Simulation summary

Compound; Theory; Remark; Result
CH2C(O)CHC(CH)O* + O* → CH2C(O)CHC(C)O* + OH* on Ru(0001); harmonic transition-state theory on optB88-vdW//rev-vdW-DF2; the same calculation in rev-vdW-DF2 missed its lab check on barriers; "200 °C forward rate constant per site at unit coverages, log10(k/s⁻¹) -2.2; 300 °C forward rate constant per site at unit coverages, log10(k/s⁻¹) 0.6; 400 °C forward rate constant per site at unit coverages, log10(k/s⁻¹) 2.5; log10 of the site-normalized backward rate constant in s⁻¹ at unit coverages, 300 °C 4.9"
decomposition of adsorbed Mo(CO)2(NO) to adsorbed Mo(CO)(NO) and adsorbed CO on the Mo(111) surface; harmonic transition-state theory on rev-vdW-DF2; "this method missed its lab check on barriers; further bonds break past the saddle"; "log10 of the forward rate constant in s⁻¹ at 200 °C 12.2; log10 of the forward rate constant in s⁻¹ at 300 °C 12.4; log10 of the forward rate constant in s⁻¹ at 400 °C 12.4; log10 of the site-normalized backward rate constant in s⁻¹ at unit coverages, 300 °C 11.2"